Crystal, Symmetry, System, Functional, Remark, Softest optical mode frequency at q = 0 (negative if unstable) [cm^-1]
Ga3AlPAs3, Amm2, +0.75% equibiaxial strain in (001), r2SCAN, -, 66.63
Sr4ZnCdBi4, Cm, "+3.6% biaxial strain in the (001) plane, other dimensions held", MACE-MPA-0 (machine-learned potential), -, 35.54
SnSi2Ge3, P3m1, -, PET-OMAD-S (machine-learned potential), -, 27.62
Tl2ZrBr5I, I4mm, on the lattice of Cs2ZrBr5I, HSE06, -, -25.03
Be5Ti, P6/mmm, -, HISS, -, 300.6
InGa2SbN4, R3m, -, r2SCAN, -, -35.55
BN, P-6m2, -, r2SCAN+rVV10, -, 53.92
ZrAgAl, P-6m2, -, HSE06, -, 110.2
MnAu2Ga, Fm-3m, -, HSEsol, -, 75.28
L12 Ni3Co, -, "+2.4% biaxial strain parallel to (001), zero out-of-plane strain", PET-OMat-S (machine-learned potential), -, 175.5
Pt3Pd5, R-3m, -, PET-OMAD-S (machine-learned potential), -, 100.9
SrSn2Ge2, P-3m1, -, WC, -, 69.34
NiPtBr6, R-3, -, PBEsol, not the ground state, 48.44
CaMg2Hg2, I4/mmm, -, LDA, -, 65.33
Be4Te3Se, Amm2, +1% equibiaxial strain in (010), GFN1-xTB (tight binding), -, 42.83
SnPb6S3Te4, Cm, -, PET-MAD-S 1.6 (machine-learned potential), -, 15.94